According to scalar-relativistic LDA, a pair of neutral K and Sn atoms in vacuum (lowest-energy state found, with respect to the isolated atoms) (remark: not checked against measurements) has an interaction potential at an internuclear distance of 0.25 Å of 9837.6 eV, an interaction potential at an internuclear distance of 0.3 Å of 6524.9 eV, an interaction potential at an internuclear distance of 0.35 Å of 4398.8 eV, an interaction potential at an internuclear distance of 0.4 Å of 3087.8 eV, an interaction potential at an internuclear distance of 0.45 Å of 2241.1 eV and an interaction potential at an internuclear distance of 0.5 Å of 1674.8 eV.
At the scalar-relativistic r²SCAN level, a pair of neutral Rh and Hg atoms in vacuum (lowest-energy state found, with respect to the isolated atoms) (remark: not checked against measurements) shows an interaction potential at an internuclear distance of 0.9 Å of 454.5 eV, an interaction potential at an internuclear distance of 1 Å of 284.9 eV, an interaction potential at an internuclear distance of 1.1 Å of 183.6 eV, an interaction potential at an internuclear distance of 1.2 Å of 119.6 eV, an interaction potential at an internuclear distance of 1.3 Å of 78.33 eV and an interaction potential at an internuclear distance of 1.4 Å of 51.17 eV.
At the scalar-relativistic r²SCAN level, a pair of neutral Ne and W atoms in vacuum (lowest-energy state found, with respect to the isolated atoms) (remark: not checked against measurements) shows an interaction potential at an internuclear distance of 0.6 Å of 586.8 eV and an interaction potential at an internuclear distance of 0.7 Å of 330.9 eV.
At the scalar-relativistic MP2 level, an isolated pair of neutral Pd and Cs atoms (lowest electronic state found, relative to the separate atoms) (remark: not checked against measurements) shows an interaction potential at an internuclear distance of 1.2 Å of 111.3 eV, an interaction potential at an internuclear distance of 1.3 Å of 70.21 eV, an interaction potential at an internuclear distance of 1.4 Å of 44.24 eV, an interaction potential at an internuclear distance of 1.5 Å of 27.58 eV, an interaction potential at an internuclear distance of 1.6 Å of 16.78 eV and an interaction potential at an internuclear distance of 1.8 Å of 5.243 eV.
According to scalar-relativistic LDA, a pair of neutral N and Sc atoms in vacuum (lowest-energy state found, with respect to the isolated atoms) (remark: not checked against measurements) has an interaction potential at an internuclear distance of 0.1 Å of 10763.3 eV, an interaction potential at an internuclear distance of 0.125 Å of 7549.0 eV, an interaction potential at an internuclear distance of 0.15 Å of 5558.8 eV, an interaction potential at an internuclear distance of 0.2 Å of 3264.7 eV, an interaction potential at an internuclear distance of 0.25 Å of 2044.2 eV and an interaction potential at an internuclear distance of 0.3 Å of 1349.6 eV.
According to scalar-relativistic Hartree-Fock, an isolated pair of neutral Si and I atoms (lowest electronic state found, relative to the separate atoms) (remark: not checked against measurements) has an interaction potential at an internuclear distance of 1.2 Å of 65.97 eV, an interaction potential at an internuclear distance of 1.3 Å of 45.97 eV, an interaction potential at an internuclear distance of 1.4 Å of 31.46 eV, an interaction potential at an internuclear distance of 1.5 Å of 20.94 eV, an interaction potential at an internuclear distance of 1.6 Å of 13.42 eV and an interaction potential at an internuclear distance of 1.8 Å of 4.469 eV.
At the scalar-relativistic MP2 level, a pair of neutral Ni and Y atoms in vacuum (lowest-energy state found, with respect to the isolated atoms) (remark: not checked against measurements; far from CCSD(T), as second order isn't enough) shows an interaction potential at an internuclear distance of 1.3 Å of 18.75 eV, an interaction potential at an internuclear distance of 1.4 Å of 8.760 eV, an interaction potential at an internuclear distance of 1.5 Å of 2.632 eV, an interaction potential at an internuclear distance of 1.6 Å of -1.071 eV, an interaction potential at an internuclear distance of 1.8 Å of -4.562 eV and an interaction potential at an internuclear distance of 2 Å of -5.775 eV.
According to scalar-relativistic LDA, an isolated pair of neutral Ag and Os atoms (lowest electronic state found, relative to the separate atoms) (remark: not checked against measurements; lacks spin-orbit coupling, which matters here) has an interaction potential at an internuclear distance of 1.8 Å of 4.892 eV, an interaction potential at an internuclear distance of 2 Å of 0.288 eV, an interaction potential at an internuclear distance of 2.2 Å of -1.576 eV and an interaction potential at an internuclear distance of 2.4 Å of -2.148 eV.
According to scalar-relativistic PBE0, a pair of neutral Sn and Re atoms in vacuum (lowest-energy state found, with respect to the isolated atoms) (remark: not checked against measurements; lacks spin-orbit coupling, which matters here) has an interaction potential at an internuclear distance of 1.1 Å of 185.6 eV, an interaction potential at an internuclear distance of 1.2 Å of 121.3 eV, an interaction potential at an internuclear distance of 1.3 Å of 79.86 eV, an interaction potential at an internuclear distance of 1.4 Å of 52.98 eV, an interaction potential at an internuclear distance of 1.5 Å of 34.89 eV and an interaction potential at an internuclear distance of 1.6 Å of 22.53 eV.
According to scalar-relativistic Hartree-Fock, a pair of neutral Cl and Re atoms in vacuum (lowest-energy state found, with respect to the isolated atoms) (remark: not checked against measurements; lacks spin-orbit coupling, which matters here) has an interaction potential at an internuclear distance of 1 Å of 137.8 eV, an interaction potential at an internuclear distance of 1.1 Å of 89.59 eV, an interaction potential at an internuclear distance of 1.2 Å of 58.29 eV, an interaction potential at an internuclear distance of 1.3 Å of 38.14 eV, an interaction potential at an internuclear distance of 1.4 Å of 24.47 eV and an interaction potential at an internuclear distance of 1.5 Å of 15.30 eV.
At the scalar-relativistic MP2 level, a pair of neutral F and Ti atoms in vacuum (lowest-energy state found, with respect to the isolated atoms) (remark: not checked against measurements) shows an interaction potential at an internuclear distance of 1.5 Å of -4.295 eV.
At the scalar-relativistic CCSD(T) level, an isolated pair of neutral H and Mg atoms (lowest electronic state found, relative to the separate atoms) (remark: not checked against measurements) shows an interaction potential at an internuclear distance of 0.25 Å of 199.5 eV, an interaction potential at an internuclear distance of 0.3 Å of 134.8 eV, an interaction potential at an internuclear distance of 0.35 Å of 95.90 eV, an interaction potential at an internuclear distance of 0.4 Å of 71.31 eV, an interaction potential at an internuclear distance of 0.45 Å of 55.07 eV and an interaction potential at an internuclear distance of 0.5 Å of 43.80 eV.
At the scalar-relativistic Hartree-Fock level, an isolated pair of neutral Ta and Re atoms (lowest electronic state found, relative to the separate atoms) (remark: not checked against measurements; lacks spin-orbit coupling, which matters here) shows an interaction potential at an internuclear distance of 1.1 Å of 161.1 eV, an interaction potential at an internuclear distance of 1.2 Å of 97.38 eV, an interaction potential at an internuclear distance of 1.3 Å of 58.68 eV, an interaction potential at an internuclear distance of 1.4 Å of 35.12 eV, an interaction potential at an internuclear distance of 1.5 Å of 21.01 eV and an interaction potential at an internuclear distance of 1.6 Å of 12.78 eV.
At the scalar-relativistic ωB97M-V level, an isolated pair of neutral B and Ti atoms (lowest electronic state found, relative to the separate atoms) (remark: not checked against measurements) shows an interaction potential at an internuclear distance of 0.8 Å of 56.60 eV, an interaction potential at an internuclear distance of 0.9 Å of 32.23 eV, an interaction potential at an internuclear distance of 1 Å of 18.44 eV, an interaction potential at an internuclear distance of 1.1 Å of 10.38 eV, an interaction potential at an internuclear distance of 1.2 Å of 5.625 eV and an interaction potential at an internuclear distance of 1.3 Å of 2.745 eV.
At the scalar-relativistic r²SCAN level, a pair of neutral B and I atoms in vacuum (lowest-energy state found, with respect to the isolated atoms) (remark: not checked against measurements; the basis may hold a barely bound electron too tightly) shows an interaction potential at an internuclear distance of 0.15 Å of 8751.3 eV.
According to scalar-relativistic Hartree-Fock, a pair of neutral Ti and Ag atoms in vacuum (lowest-energy state found, with respect to the isolated atoms) (remark: not checked against measurements) has an interaction potential at an internuclear distance of 2 Å of 2.835 eV, an interaction potential at an internuclear distance of 2.2 Å of 1.137 eV and an interaction potential at an internuclear distance of 2.4 Å of 0.248 eV.
According to scalar-relativistic Hartree-Fock, a pair of neutral He and Cs atoms in vacuum (lowest-energy state found, with respect to the isolated atoms) (remark: not checked against measurements) has an interaction potential at an internuclear distance of 0.1 Å of 7348.7 eV, an interaction potential at an internuclear distance of 0.125 Å of 5096.6 eV, an interaction potential at an internuclear distance of 0.15 Å of 3741.3 eV, an interaction potential at an internuclear distance of 0.2 Å of 2236.5 eV, an interaction potential at an internuclear distance of 0.25 Å of 1433.2 eV and an interaction potential at an internuclear distance of 0.3 Å of 959.9 eV.
At the scalar-relativistic LDA level, an isolated pair of neutral He and Ru atoms (lowest electronic state found, relative to the separate atoms) (remark: not checked against measurements) shows an interaction potential at an internuclear distance of 1.3 Å of 2.340 eV, an interaction potential at an internuclear distance of 1.4 Å of 1.188 eV, an interaction potential at an internuclear distance of 1.5 Å of 0.596 eV, an interaction potential at an internuclear distance of 1.6 Å of 0.335 eV, an interaction potential at an internuclear distance of 1.8 Å of 0.292 eV and an interaction potential at an internuclear distance of 2 Å of 0.198 eV.
At the scalar-relativistic ωB97M-V level, a pair of neutral Ga and I atoms in vacuum (lowest-energy state found, with respect to the isolated atoms) (remark: not checked against measurements) shows an interaction potential at an internuclear distance of 0.3 Å of 9842.2 eV, an interaction potential at an internuclear distance of 0.35 Å of 6639.8 eV, an interaction potential at an internuclear distance of 0.4 Å of 4683.5 eV, an interaction potential at an internuclear distance of 0.45 Å of 3301.1 eV, an interaction potential at an internuclear distance of 0.5 Å of 2368.2 eV and an interaction potential at an internuclear distance of 0.6 Å of 1319.5 eV.
At the scalar-relativistic PBE0 level, a pair of neutral Ge and Sn atoms in vacuum (lowest-energy state found, with respect to the isolated atoms) (remark: not checked against measurements) shows an interaction potential at an internuclear distance of 1.3 Å of 43.43 eV, an interaction potential at an internuclear distance of 1.4 Å of 27.69 eV, an interaction potential at an internuclear distance of 1.5 Å of 17.44 eV, an interaction potential at an internuclear distance of 1.6 Å of 10.65 eV, an interaction potential at an internuclear distance of 1.8 Å of 3.137 eV and an interaction potential at an internuclear distance of 2 Å of -0.274 eV.
According to scalar-relativistic LDA, a pair of neutral Ga and Ba atoms in vacuum (lowest-energy state found, with respect to the isolated atoms) (remark: not checked against measurements) has an interaction potential at an internuclear distance of 0.7 Å of 803.4 eV, an interaction potential at an internuclear distance of 0.8 Å of 482.6 eV, an interaction potential at an internuclear distance of 0.9 Å of 294.6 eV, an interaction potential at an internuclear distance of 1 Å of 186.7 eV, an interaction potential at an internuclear distance of 1.1 Å of 122.7 eV and an interaction potential at an internuclear distance of 1.2 Å of 82.70 eV.
According to scalar-relativistic CCSD(T), a pair of neutral O and V atoms in vacuum (lowest-energy state found, with respect to the isolated atoms) (remark: not checked against measurements) has an interaction potential at an internuclear distance of 0.125 Å of 9194.4 eV, an interaction potential at an internuclear distance of 0.15 Å of 6717.5 eV, an interaction potential at an internuclear distance of 0.2 Å of 3871.1 eV, an interaction potential at an internuclear distance of 0.25 Å of 2401.2 eV, an interaction potential at an internuclear distance of 0.3 Å of 1586.9 eV and an interaction potential at an internuclear distance of 0.35 Å of 1107.0 eV.
According to scalar-relativistic ωB97M-V, an isolated pair of neutral Nb and Pd atoms (lowest electronic state found, relative to the separate atoms) (remark: not checked against measurements) has an interaction potential at an internuclear distance of 2.2 Å of -1.661 eV.
At the scalar-relativistic r²SCAN level, an isolated pair of neutral Na and Re atoms (lowest electronic state found, relative to the separate atoms) (remark: not checked against measurements; lacks spin-orbit coupling, which matters here) shows an interaction potential at an internuclear distance of 2.6 Å of -0.268 eV.
According to scalar-relativistic r²SCAN, a neutral P atom interacting with a second neutral P atom in vacuum (lowest-energy state found, with respect to the isolated atoms) (remark: not checked against measurements) has an interaction potential at an internuclear distance of 0.9 Å of 91.85 eV, an interaction potential at an internuclear distance of 1 Å of 61.69 eV, an interaction potential at an internuclear distance of 1.1 Å of 39.91 eV, an interaction potential at an internuclear distance of 1.2 Å of 23.97 eV, an interaction potential at an internuclear distance of 1.3 Å of 12.76 eV and an interaction potential at an internuclear distance of 1.4 Å of 5.264 eV.
According to scalar-relativistic CCSD(T), a neutral K atom interacting with a second neutral K atom in vacuum (lowest-energy state found, with respect to the isolated atoms) (remark: not checked against measurements) has an interaction potential at an internuclear distance of 0.2 Å of 7128.0 eV, an interaction potential at an internuclear distance of 0.25 Å of 4586.3 eV, an interaction potential at an internuclear distance of 0.3 Å of 3090.6 eV, an interaction potential at an internuclear distance of 0.35 Å of 2122.3 eV, an interaction potential at an internuclear distance of 0.4 Å of 1511.3 eV and an interaction potential at an internuclear distance of 0.45 Å of 1113.8 eV.
According to scalar-relativistic MP2, an isolated pair of neutral Ne and Sb atoms (lowest electronic state found, relative to the separate atoms) (remark: not checked against measurements) has an interaction potential at an internuclear distance of 0.2 Å of 9266.7 eV, an interaction potential at an internuclear distance of 0.25 Å of 5704.2 eV, an interaction potential at an internuclear distance of 0.3 Å of 3765.7 eV, an interaction potential at an internuclear distance of 0.35 Å of 2628.5 eV, an interaction potential at an internuclear distance of 0.4 Å of 1885.7 eV and an interaction potential at an internuclear distance of 0.45 Å of 1365.3 eV.
At the scalar-relativistic LDA level, a pair of neutral K and Ag atoms in vacuum (lowest-energy state found, with respect to the isolated atoms) (remark: not checked against measurements) shows an interaction potential at an internuclear distance of 0.25 Å of 9315.2 eV, an interaction potential at an internuclear distance of 0.3 Å of 6214.9 eV, an interaction potential at an internuclear distance of 0.35 Å of 4217.7 eV, an interaction potential at an internuclear distance of 0.4 Å of 2945.2 eV, an interaction potential at an internuclear distance of 0.45 Å of 2126.4 eV and an interaction potential at an internuclear distance of 0.5 Å of 1575.6 eV.
At the scalar-relativistic r²SCAN level, a pair of neutral B and Tc atoms in vacuum (lowest-energy state found, with respect to the isolated atoms) (remark: not checked against measurements) shows an interaction potential at an internuclear distance of 0.4 Å of 869.0 eV, an interaction potential at an internuclear distance of 0.45 Å of 626.3 eV, an interaction potential at an internuclear distance of 0.5 Å of 462.7 eV and an interaction potential at an internuclear distance of 0.6 Å of 266.2 eV.
According to scalar-relativistic MP2, a pair of neutral Zn and Tl atoms in vacuum (lowest-energy state found, with respect to the isolated atoms) (remark: not checked against measurements; lacks spin-orbit coupling, which matters here) has an interaction potential at an internuclear distance of 1.1 Å of 129.7 eV, an interaction potential at an internuclear distance of 1.2 Å of 82.35 eV, an interaction potential at an internuclear distance of 1.3 Å of 52.78 eV, an interaction potential at an internuclear distance of 1.4 Å of 34.20 eV, an interaction potential at an internuclear distance of 1.5 Å of 22.28 eV and an interaction potential at an internuclear distance of 1.6 Å of 14.47 eV.
At the scalar-relativistic PBE0 level, a pair of neutral Pt and Au atoms in vacuum (lowest-energy state found, with respect to the isolated atoms) (remark: not checked against measurements) shows an interaction potential at an internuclear distance of 0.45 Å of 8058.7 eV, an interaction potential at an internuclear distance of 0.5 Å of 5585.0 eV, an interaction potential at an internuclear distance of 0.6 Å of 2886.0 eV, an interaction potential at an internuclear distance of 0.7 Å of 1607.9 eV, an interaction potential at an internuclear distance of 0.8 Å of 933.8 eV and an interaction potential at an internuclear distance of 0.9 Å of 559.3 eV.
At the scalar-relativistic Hartree-Fock level, an isolated pair of neutral Se and Hg atoms (lowest electronic state found, relative to the separate atoms) (remark: not checked against measurements) shows an interaction potential at an internuclear distance of 0.35 Å of 9337.1 eV, an interaction potential at an internuclear distance of 0.4 Å of 6442.3 eV, an interaction potential at an internuclear distance of 0.45 Å of 4552.1 eV, an interaction potential at an internuclear distance of 0.5 Å of 3242.8 eV, an interaction potential at an internuclear distance of 0.6 Å of 1719.2 eV and an interaction potential at an internuclear distance of 0.7 Å of 988.9 eV.